Simulation summary

CaScNi2Ga in Imm2 / r2SCAN / average QTAIM atomic volume of Ca: 13.0 Å³ / average QTAIM atomic volume of Sc: 12.9 Å³ / average QTAIM atomic volume of Ni: 19.7 Å³ / average QTAIM atomic volume of Ga: 21.3 Å³
Y2Cu2In in P4/mbm / r2SCAN / orbital-resolved DOS at E_F for Y 4d (eV⁻¹ per Y atom): 1.19 / orbital-resolved DOS at E_F for Cu 3d (eV⁻¹ per Cu atom): 0.096 / orbital-resolved DOS at E_F for In 5s (eV⁻¹ per In atom): 0.023 / orbital-resolved DOS at E_F for In 5p (eV⁻¹ per In atom): 0.53
VSbF10 in P-1 / r²SCAN+rVV10 / splitting of the top two valence bands: 0.00 eV
KLi2VS4 in Ama2 / r²SCAN+rVV10 / average volume per atom: 24.0 Å^3/atom
ZrTi2Ta in P4/mmm / r2SCAN / dip position in the reflection spectrum: 510 nm / reflectance R(λ_dip): 45 %
C8H16CaO9P2 in C2/c / r²SCAN+rVV10 / slope of E_g versus pressure: -28.9 meV/GPa / calculated volume deformation potential of the band gap a_V: 0.65 eV / calculated derivative of the smallest direct gap with respect to ln V: 0.67 eV / bulk modulus (K): 22.4 GPa
Ca2Pt7ZnP3 in I-4m2 / r2SCAN / distance between the nearest platinum and phosphorus atoms: 2.28 Å / shortest Pt–Pt distance: 2.80 Å / distance between the nearest platinum and zinc atoms: 2.80 Å / distance between the nearest calcium and phosphorus atoms: 3.04 Å
CaBi2Te4 in R-3m / r²SCAN+rVV10 / bulk modulus (K): 29.4 GPa
Fe3IrSi4 in R3 / r2SCAN / average volume per atom: 11.7 Å^3/atom
FrAuCl4 in C2/c / HSE06 / calculated minimum vertical gap between the valence and conduction bands: 3.11 eV / calculated energy gap including spin-orbit interaction: 2.98 eV / calculated E_g^dir (with SOC): 3.09 eV
ScCo2Ga3 in P6/mmm / r2SCAN / distance between the nearest cobalt and gallium atoms: 2.44 Å / distance between the nearest scandium and cobalt atoms: 2.94 Å
Ni3AsSe in Pmc21 / r2SCAN / unscreened free-electron (Drude) plasma energy: 3.34 eV / minimum unscreened ħω_p over polarizations: 2.35 eV / lowest volume plasmon energy E_p: 19.73 eV / localised surface plasmon Q factor (−ε_1/ε_2) for 633 nm light: 0.22 / solar absorptance at zero transmittance: 41 % / luminous transmittance T_lum for a 10 nm thin film: 28 %